Ta₂V₃Al [P6₃/mmc, #194] by DFT-r2SCAN → formation energy -0.18 eV per atom
CrNbO2 [P-6m2] by DFT-r2SCAN → density 6.04 g/cm³, energy above competing phases 68 meV/atom, cohesive energy 5.96 eV/atom, states at Fermi level 0.07 per eV per atom